Simulation summary

[a mean-field microkinetic model on RPBE//rev-vdW-DF2 (worse than guessing on published processes)] thermal ALD of TiSi2 on Si-terminated C54-TiSi2(111) from TiCpCl3, then SiHCl3, then H2, doses: 10 Pa for 2 s then 100 Pa for 10 s then 100 Pa for 10 s, with 5 s purges (remark: this model missed its lab check; the model has no sink for the precursor's carbon, so any that stays limits growth; saturation is unsure, as dense layers rebuild the surface; no growth of TiSi2; that may be false, as this functional puts deposition too far uphill; not yet steady): net Si loading per cycle at T = 300 °C = -0.0081 atoms/nm², net Ti loading per cycle at T = 300 °C = 0.00 atoms/nm², net Si loading per cycle at T = 400 °C = 0.00 atoms/nm², net Ti loading per cycle at T = 400 °C = -0.0095 atoms/nm²